First-principles data

compound  space group  functional  remark  ω_max(Γ) [1/cm]
ScInSe2  R-3m  SevenNet-0 (machine-learned potential)  without LO-TO splitting  209
Ag2LaYS4  I-4m2  PET-MAD-S 1.6 (machine-learned potential)  without LO-TO splitting  295